{"formula": "NiAl", "sg": "No. 221", "case": "free-standing 5.06 nm thick (110) film, 25 atomic layers", "xc": "PBEsol on rescaled r2SCAN geometries", "DOS at E_F [states/(eV atom)]": 0.411}
{"formula": "Al3Sc", "sg": "No. 221", "case": "randomly placed Sb atoms on Al sites, 12.0 per 100 lattice sites, or 16% of the Al sites", "xc": "LDA on PBEsol geometries", "DOS at E_F [states/(eV atom)]": 0.43}
{"formula": "amorphous phase of Co35Ti65", "case": "melt-quenched, begun with parallel moments", "xc": "r2SCAN on PBEsol geometries", "remark": "this functional tends to overestimate metals' moments; a learned potential made the glass", "DOS at E_F [states/(eV atom)]": 0.98}
{"formula": "CoSi2", "sg": "No. 225", "case": "free-standing 1.24 nm thick (100) film, 9 atomic layers, both faces Si-terminated, with 7.1 O atoms/nm² adsorbed in an ordered layer on the top face", "xc": "DFT-r2SCAN", "remark": "magnetic here, unlike the bulk, perhaps spuriously", "DOS(E_F) normalised by the number of atoms in the conductor [states/(eV atom)]": 0.309}
{"formula": "AuAl2", "sg": "No. 225", "case": "free-standing 1.1 nm thick (100) film, 7 atomic layers, both faces Al-terminated", "xc": "PBEsol + non-self-consistent spin-orbit coupling on rescaled r2SCAN geometries", "DOS at E_F [states/(eV atom)]": 0.392}
{"formula": "TiSi2", "sg": "No. 70", "case": "randomly placed Zn atoms on Si sites, 2.9 per 100 lattice sites, or 4% of the Si sites", "xc": "r2SCAN on PBEsol geometries", "DOS at E_F [states/(eV atom)]": 0.40}
{"formula": "RuAl", "sg": "No. 221", "case": "randomly placed Al vacancies, 6.1 per 100 lattice sites, or 12% of the Al sites, begun with parallel moments", "xc": "r2SCAN on PBEsol geometries", "remark": "this functional tends to overestimate metals' moments; relaxed without spin", "DOS at E_F [states/(eV atom)]": 0.79}
{"formula": "Zr2Si", "sg": "No. 140", "case": "randomly placed Zr atoms on Si sites, 6.2 per 100 lattice sites, or 19% of the Si sites", "xc": "LDA on PBEsol geometries", "DOS at E_F [states/(eV atom)]": 0.70}
{"formula": "Al", "sg": "No. 225", "case": "randomly placed F atoms on Al sites, 2.9 per 100 lattice sites", "xc": "r2SCAN on PBEsol geometries", "remark": "many defects may have changed form on relaxing", "DOS at E_F [states/(eV atom)]": 0.36}
{"formula": "Cu2Al3", "sg": "No. 164", "case": "antisite disorder, long-range order parameter 0.75, where 1 is ordered and 0 random", "xc": "LDA on PBEsol geometries", "remark": "a cell changed shape, which a film might not allow", "DOS at E_F [states/(eV atom)]": 0.30, "E − E_perfect per atom [eV atom⁻¹]": 0.074}
{"formula": "Ir", "sg": "No. 225", "case": "randomly placed Ag atoms on Ir sites, 12.0 per 100 lattice sites", "xc": "LDA on PBEsol geometries", "DOS at E_F [states/(eV atom)]": 0.96}
{"formula": "NiSi", "sg": "No. 62", "case": "randomly placed Cu atoms on Ni sites, 12.0 per 100 lattice sites, or 24% of the Ni sites", "xc": "LDA on PBEsol geometries", "remark": "a cell changed shape, which a film might not allow", "DOS at E_F [states/(eV atom)]": 0.35}
{"formula": "Pt2Al3", "sg": "No. 164", "case": "free-standing 0.21 nm thick (01-12) film, 3 atomic layers", "xc": "PBEsol + non-self-consistent spin-orbit coupling on rescaled r2SCAN geometries", "DOS at E_F [states/(eV atom)]": 0.252}
{"formula": "Ta", "sg": "Im-3m", "case": "randomly placed Mo atoms on Ta sites, 12.0 per 100 lattice sites", "xc": "DFT-PBEsol", "DOS at E_F [states/(eV atom)]": 1.1}
{"formula": "TiSi", "sg": "No. 62", "case": "antisite disorder, long-range order parameter 0.75, where 1 is ordered and 0 random, begun with parallel moments", "xc": "r2SCAN on PBEsol geometries", "remark": "the lattice partly rebuilt itself on relaxing; a cell changed shape, which a film might not allow; this functional tends to overestimate metals' moments; relaxed without spin", "DOS at E_F [states/(eV atom)]": 0.54, "E − E_perfect per atom [eV atom⁻¹]": 0.303}
{"formula": "Os", "sg": "No. 194", "case": "free-standing 0.65 nm thick (0001) film, 3 atomic layers, with 7.7 F atoms/nm² adsorbed in an ordered layer on the top face", "xc": "PBEsol + non-self-consistent spin-orbit coupling on rescaled r2SCAN geometries", "DOS(E_F) normalised by the number of atoms in the conductor [states/(eV atom)]": 0.565}
{"formula": "TaC", "sg": "No. 225", "case": "free-standing 0.79 nm diameter [110] nanowire, 14 atoms per repeat, as Ta7C7", "xc": "RPBE on rescaled r2SCAN geometries", "remark": "functionals differ widely on its moments", "DOS at E_F [states/(eV atom)]": 0.677}
{"formula": "Cu", "sg": "No. 225", "case": "randomly placed As atoms on Cu sites, 2.9 per 100 lattice sites", "xc": "r2SCAN on PBEsol geometries", "DOS at E_F [states/(eV atom)]": 0.28}
{"formula": "Ni2Al3", "sg": "No. 164", "case": "free-standing 1.19 nm diameter [0001] nanowire, 40 atoms per repeat, as Al24Ni16", "xc": "DFT-r2SCAN", "DOS at E_F [states/(eV atom)]": 0.499}
{"formula": "CuAl2", "sg": "I4/mcm", "case": "randomly placed Si atoms on Al sites, 11.9 per 100 lattice sites, or 18% of the Al sites", "xc": "r2SCAN on PBEsol geometries", "DOS at E_F [states/(eV atom)]": 0.27}
{"formula": "Al2Sc", "sg": "No. 227", "case": "free-standing 2.4 nm thick (111) film, 21 atomic layers, both faces Al-terminated and cut 1.64 Å above the next Sc layer", "xc": "PBEsol on rescaled r2SCAN geometries", "DOS at E_F [states/(eV atom)]": 0.624}
{"formula": "Ru2Si", "sg": "Pnma", "case": "free-standing 0.79 nm diameter [010] nanowire, 15 atoms per repeat, as Ru10Si5", "xc": "PBEsol on rescaled r2SCAN geometries", "remark": "functionals differ widely on its moments", "DOS at E_F [states/(eV atom)]": 0.969}
{"formula": "CoAl", "sg": "Pm-3m", "case": "antisite disorder, long-range order parameter 0.75, where 1 is ordered and 0 random, begun with parallel moments", "xc": "LDA on PBEsol geometries", "remark": "from only two cells", "DOS at E_F [states/(eV atom)]": 0.84, "E − E_perfect per atom [eV atom⁻¹]": 0.201}
{"formula": "OsSi", "sg": "No. 221", "case": "free-standing 0.42 nm thick (110) film, 2 atomic layers", "xc": "PBEsol on rescaled r2SCAN geometries", "DOS at E_F [states/(eV atom)]": 0.933}
{"formula": "Al3Ti", "sg": "No. 139", "case": "randomly placed interstitial N atoms, D022 structure, 6.2 per 100 lattice sites", "xc": "r2SCAN on PBEsol geometries", "DOS at E_F [states/(eV atom)]": 0.33}
{"formula": "ZrSi2", "sg": "No. 63", "case": "free-standing 1.19 nm thick (110) film, 20 atomic layers, both faces Si-terminated and cut 0.37 Å above the next Si layer", "xc": "PBEsol + non-self-consistent spin-orbit coupling on rescaled r2SCAN geometries", "DOS at E_F [states/(eV atom)]": 0.291}
{"formula": "Ni2Si", "sg": "Pnma", "case": "free-standing 0.74 nm thick (010) film, 4 atomic layers", "xc": "DFT-r2SCAN", "DOS at E_F [states/(eV atom)]": 0.694}
{"formula": "Mo", "sg": "Im-3m", "case": "randomly placed Ge atoms on Mo sites, 3.0 per 100 lattice sites", "xc": "DFT-PBEsol", "DOS at E_F [states/(eV atom)]": 0.56}
{"formula": "WSi2", "sg": "No. 139", "case": "free-standing 1.14 nm thick (110) film, 5 atomic layers, with 5.6 Cl atoms/nm² adsorbed in an ordered layer on the top face", "xc": "RPBE on rescaled r2SCAN geometries", "DOS(E_F) normalised by the number of atoms in the conductor [states/(eV atom)]": 0.593}
{"formula": "NbSi2", "sg": "No. 180", "case": "free-standing 1.1 nm thick (0001) film, 5 atomic layers", "xc": "PBEsol on rescaled r2SCAN geometries", "DOS at E_F [states/(eV atom)]": 0.912}
{"formula": "Rh", "sg": "No. 225", "case": "randomly placed As atoms on Rh sites, 2.9 per 100 lattice sites", "xc": "DFT-PBEsol", "DOS at E_F [states/(eV atom)]": 1.2}
{"formula": "Ni3Si", "sg": "No. 221", "case": "antisite disorder, long-range order parameter 0.74, where 1 is ordered and 0 random, begun with parallel moments", "xc": "DFT-PBEsol", "DOS at E_F [states/(eV atom)]": 0.64, "E − E_perfect per atom [eV atom⁻¹]": 0.095}